Simulation summary

Task: estimate the HSE06 result for the (11-20) surface of F6 Mn1 Ni1 in R-3 (12.4 Å thick film).
Answer: calculated bandgap energy 0.5 eV